When the reaction C3H9Si* → CH3* + C2H6Si* at a full inhibitor layer of chlorotrimethylsilane (bound by SiMe3Cl → SiC3H9* + Cl*; 2.0 per nm²) on bare Mo(110) (1.54 nm² cell) is calculated with transition-state theory on rev-vdW-DF2//r²SCAN+rVV10 (remark: r2SCAN+rVV10 missed its lab check on layers' densities and losses; with estimated vibrations), the activation energy of the forward reaction from the local Arrhenius slope at 250 °C is 0.39 eV, the decadic logarithm of the rate constant for the forward step in s⁻¹ at 250 °C is 9.4 and the log₁₀ of the forward reaction rate per surface site (s⁻¹) at 250 °C, back reaction ignored is 9.4. We ran transition-state theory on optB88-vdW//r²SCAN+rVV10 on the reaction C7H18NSi* → CH2* + C6H16NSi* at a full inhibitor layer of (diethylamino)trimethylsilane (bound by SiMe3(NEt2) → SiC7H18N* + ½ H2; 1.9 per nm²) on bare Ru(0001) (1.57 nm² cell) (remark: r2SCAN+rVV10 missed its lab check on layers' densities and losses; with estimated vibrations) and found that its activation energy of the forward reaction from the local Arrhenius slope at 250 °C is 0.33 eV, its decadic logarithm of the rate constant for the forward step in s⁻¹ at 250 °C is 9.7 and its log₁₀ of the forward reaction rate per surface site (s⁻¹) at 250 °C, back reaction ignored is 9.7. We ran transition-state theory on optB88-vdW//r²SCAN+rVV10 on the reaction C6H18NSi2* → CH2* + C5H16NSi2* at a full inhibitor layer of hexamethyldisilazane (bound by SiMe3(NHSiMe3) → Si2C6H18N* + ½ H2; 2.0 per nm²) on W (110), bare (1.48 nm² cell) (remark: r2SCAN+rVV10 missed its lab check on layers' densities and losses; some of the layer's molecules broke further as it was packed; with estimated vibrations) and found that its activation energy of the forward reaction from the local Arrhenius slope at 250 °C is 0.24 eV, its decadic logarithm of the rate constant for the forward step in s⁻¹ at 250 °C is 10.4 and its log₁₀ of the forward reaction rate per surface site (s⁻¹) at 250 °C, back reaction ignored is 10.4. When the reaction C8H17S* + H* → OctSH at a full inhibitor layer of 1-octanethiol (bound by OctSH + OH* → C8H17S* + H2O; 4.2 per nm²) on a-HfO2 (6.7 OH/nm²) (1.19 nm² cell) is calculated with transition-state theory on r²SCAN+rVV10 (remark: this method missed its lab check on layers' densities and losses; one patch of a glass that a learned potential made), the activation energy of the forward reaction from the local Arrhenius slope at 250 °C is 0.50 eV, the log₁₀(A_f/s⁻¹) at 250 °C is 13.4, the decadic logarithm of the rate constant for the forward step in s⁻¹ at 250 °C is 8.6, the log10(k_−1/s⁻¹) for the reverse step at 250 °C is 5.2, the Arrhenius desorption energy E_des of the gaseous product, T = 250 °C is 1.38 eV and the log10 of the attempt frequency for desorption of the volatile product in s⁻¹ at 250 °C is 20.0. When the reaction C5H9O2* → C5H9O* + O* at a full inhibitor layer of pivalic acid (bound by tBuCOOH → C5H9O2* + ½ H2; 3.4 per nm²) on Cu (111), bare (1.48 nm² cell) is calculated with transition-state theory on rev-vdW-DF2//r²SCAN+rVV10 (remark: r2SCAN+rVV10 missed its lab check on layers' densities and losses; with estimated vibrations), the activation energy of the forward reaction from the local Arrhenius slope at 250 °C is 1.76 eV, the decadic logarithm of the rate constant for the forward step in s⁻¹ at 250 °C is -3.8 and the log₁₀ of the forward reaction rate per surface site (s⁻¹) at 250 °C, back reaction ignored is -3.8. When the reaction C7H5O2* → C7H5O* + O* at a full inhibitor layer of benzoic acid (bound by PhCOOH → C7H5O2* + ½ H2; 5.6 per nm²) on bare TiN(100) (1.78 nm² cell) is calculated with transition-state theory on r²SCAN+rVV10 (remark: this method missed its lab check on layers' densities and losses; with estimated vibrations), the activation energy of the forward reaction from the local Arrhenius slope at 250 °C is 2.68 eV, the log₁₀(A_f/s⁻¹) at 250 °C is 13.2, the decadic logarithm of the rate constant for the forward step in s⁻¹ at 250 °C is -12.6 and the log₁₀ of the forward reaction rate per surface site (s⁻¹) at 250 °C, back reaction ignored is -12.6.